Formula; Symmetry; Method; Remark; Formation energy [eV/atom]
Ag3TeSe3Br; R3m; PET-OMat-S (machine-learned potential); -; -0.18
Zr3PtS3Se5; P3m1, no. 156; r2SCAN+rVV10; -; -1.37
Ti2VAlC2; P6_3mc, no. 186; r2SCAN+SOC; -; -0.85
TaTiZn4; Pmmm, no. 47; r2SCAN+D3(BJ); -; -0.13
Mg2SnGeAs3P; P1, no. 1; r2SCAN meta-GGA; -; -0.39
Lu2HfO5; Cmcm; r2SCAN meta-GGA; -; -3.82
perovskite YGaO3; Pnma; WC; doubtful: it includes the strain energy of another functional's geometry; -2.82
TaVPt2Al2; P-4m2, no. 115; SCAN; -; -0.91
As4SO3; P1, no. 1; HSE06+D3(BJ); doubtful: it includes the strain energy of another functional's geometry; -0.43
NbMo3S4Se2Te2; P3m1; r2SCAN+D3(BJ); -; -0.82
Zr8SnGe3; I4mm, no. 107; DFT-LDA; doubtful: it includes the strain energy of another functional's geometry; -0.66
Pt2Ni3; R-3m, no. 166; MACE-MPA-0 (machine-learned potential); -; -0.01
CaCdSi2N4; I-4, no. 82; SevenNet-0 (machine-learned potential); -; -0.93
NiPdAu2Sn8; I4/mmm, no. 139; DFT-LDA; doubtful: it includes the strain energy of another functional's geometry; -0.21
Y2Zn2Te; P-6m2, no. 187; optPBE-vdW; -; -0.81
ZrNbSb; I4/mmm; OFR2; -; -0.59
BaLaCu2Ge2; P4mm, no. 99; r2SCAN meta-GGA; -; -0.50
ScTi5; P-62m, no. 189; OFR2; -; 0.03
Sc6NiPd2Zn3; Cmmm, no. 65; HSE06 hybrid DFT; -; -0.63
CsKLi2ZrSe4; P2, no. 3; DFT (PBEsol); -; -1.29
CaSrSb2As2; Pm; TM; doubtful: it includes the strain energy of another functional's geometry; -0.77
VPd2Au; Fmmm; WC; doubtful: it includes the strain energy of another functional's geometry; -0.23
BaCaSnSb2; Cmc2_1, no. 36; DFT (PBEsol); -; -0.76
MgMoIr2; P4/mmm, no. 123; r2SCAN meta-GGA; -; -0.39
LuSbO4; Cmmm; HSE06 hybrid DFT; doubtful: it includes the strain energy of another functional's geometry; -2.42
BeAu2Br4; I-42m, no. 121; PBEsol+D3(BJ); doubtful: it includes the strain energy of another functional's geometry; -0.42
HfSnS3Te; P3m1, no. 156; rev-vdW-DF2; doubtful: it includes the strain energy of another functional's geometry; -0.93
TiGe2; I4/mmm; DFT-LDA; -; -0.35
MgPb2I6; C2/m, no. 12; MS0; doubtful: it includes the strain energy of another functional's geometry; -0.89
ZrAu4; I4/m, no. 87; r2SCAN+rVV10; -; -0.46
GePtO4; Cmmm, no. 65; mBEEF; -; -1.21
AuCuSb2Se4; I-4; PBEsol+D3(BJ); doubtful: it relaxed to a cell whose proportions differ from the given one's by over 8%; 0.14